DFT results

[r2SCAN ΔSCF on r2SCAN+rVV10 geometries] hydroxylated α-Al₂O₃(0001) slab carrying 15.3 bridging OH groups per square nanometer of surface, surface O atom (bonded to H and 2 Al, and to Al of the adsorbate; donating an H bond to O; 0.1 Å above the adsorbate-free surface's top heavy atom) beside the adsorbed product of the step O-AlEt2* + H2O2 → O-AlEt(OEt)* + H2O (earlier: AlEt3 monomer binds at O-H and loses Et as C2H6), coverage 0.73 per nm² (remark: its lab check passed, but had no case like this; the product may have lower forms): core-level O 1s binding energy (from the vacuum level of the adsorbate-free surface, calibrated to one measured line) = 536.19 eV, core-level O 1s binding-energy shift (relative to the substrate's own line) = 1.95 eV, initial-state part of the O 1s shift (relative to the substrate's own line) = 1.39 eV, final-state (screening) part of the O 1s shift (relative to the substrate's own line) = 0.56 eV
[r2SCAN on HSE06 geometries] tetragonal HfSiO₄ (hafnium silicate) [I4₁/amd, #141], point defect Sc_Hf, charge +1, spin 1, about C1 symmetry, nucleus: Sc with 8 O at 2.05 to 2.77 Å, part of the defect, 2.29 Å from the atom with the most spin (remark: a lower, rearranged state exists): net spin on the atom (in its Voronoi cell) = -0.009 electrons
[r²SCAN] cubic NiAl (nickel monoaluminide) [Pm3̄m, #221], in shear on (110) along [1-10], other stresses relaxed: volume change (at 42% shear strain) = 2.5 %, volume change (at 45.5% shear strain) = 3.1 %
[rev-vdW-DF2//r2SCAN+rVV10] clean Pt(111), reaction ZnEt* → Zn* + Et* (further dissociation; following ZnEt2 → ZnEt* + Et*; the grafted Zn is bonded to three Pt of the surface), 1.07 nm² cell (remark: not checked against measurements; its electronic state is in doubt): reaction energy = -0.06 eV